Simulation summary

According to PBEsol + SOC, Au1 In1 Zr6 [Pm-3, cubic] has a plasma frequency of 3.3 eV, a vF,rms of 0.32 ×10⁶ m/s, a DOS at EF summed over both spin channels of 0.85 per eV per atom, an electron–phonon mass-enhancement parameter λ of 0.40, a transport e-ph coupling strength (λtr) of 0.39 and a phonon energy ħω where cumulative λtr(ω) reaches λtr/2 of 16 meV.

According to DFT-r2SCAN, Ni2P [P-62m] has an average linear thermal expansivity at T = 300 K of 15.6 10⁻⁶/K, a direction-averaged linear thermal expansivity at 300 K from a full quasi-harmonic calculation of 18.1 10⁻⁶/K, an electronic thermal expansion coefficient αel of 0.2 10⁻⁶/K, an average Gruneisen parameter at 300 K of 2.72, a thermal pressure coefficient γV at 300 K of 9.4 MPa/K and a volumetric expansion from zero-point vibrations relative to the static lattice of 0.66 % of volume. In experiments on it, the linear thermal expansion coefficient is 15.05 10⁻⁶/K (300 to 1073 K).

According to r2SCAN + SOC, ScAgGe [P-62m] (remark: The undoped crystal's own electrons and holes change the coefficient by 10 μV/K or more up to 10²⁰ per cm³ at 300 K, up to 10²¹ at 600 K and up to 10²¹ at 900 K, and the second set's often at heavier doping and lower temperature too. Those values, of which some even have their sign reversed, hang on the overlap, and on giving electrons and holes the same relaxation time. r2SCAN can close a real gap. HSE06 gives these bands no gap) has an intrinsic S at 300 K of -16 μV K⁻¹, an intrinsic S at 600 K of -3 μV K⁻¹ and an intrinsic S at 900 K of 12 μV K⁻¹.

At the HSE06 + SOC level, n-type carriers in sodium calcium pyrophosphate (Na2CaP2O7) [P-1, triclinic] shows a thermoelectric power at 900 K and a carrier density of 1e+18 cm⁻³ of -555 μV K⁻¹, a thermoelectric power at 900 K and a carrier density of 1e+19 cm⁻³ of -358 μV K⁻¹ and a thermoelectric power at 900 K and a carrier density of 1e+20 cm⁻³ of -173 μV K⁻¹.